## MgBiS2Br (C2/m)
PBEsol results
E_f: -1.01 eV per atom

## Ag2SnSTe2 (Cmc2_1)
PET-OMat-S (machine-learned potential) results
E_f: -0.17 eV per atom

## LaYFe2CSi2 (Cm)
OFR2 results
remark: doubtful: it includes the strain energy of another functional's geometry
E_f: -0.66 eV per atom

## potassium zirconium fluoride (KZrF5) (Immm)
r2SCAN+D3(BJ)+SOC results
remark: doubtful: it includes the strain energy of another functional's geometry
E_f: -3.76 eV per atom

## yttrium scandium titanium oxide (YScTi2O7) (C2)
r2SCAN results
E_f: -3.63 eV per atom

## Rb2CdSbH (P2_1/m)
vdW-DF2 results
remark: doubtful: it includes the strain energy of another functional's geometry
E_f: -0.38 eV per atom

## anti-K2NiF4-type K4OBr2
WC results
E_f: -1.53 eV per atom

## chromium silver zinc sulfide (Cr4AgZnS8) (F-43m)
PET-OMat-S (machine-learned potential) results
E_f: -0.67 eV per atom

## Sr-Co-Ni compound SrCoNi2 (R-3m)
LDA results
E_f: 0.07 eV per atom

## Nb-Cr-Fe compound Nb2CrFe3 (R-3m)
PBEsol results
E_f: -0.17 eV per atom

## tantalum platinum silicide (TaPtSi) (Pnma)
vdW-DF3-opt1 results
E_f: -0.70 eV per atom

## Sn3AsTe2 (C2/m)
PBEsol results
remark: doubtful: it relaxed to a cell whose proportions differ from the given one's by over 8%
E_f: -0.19 eV per atom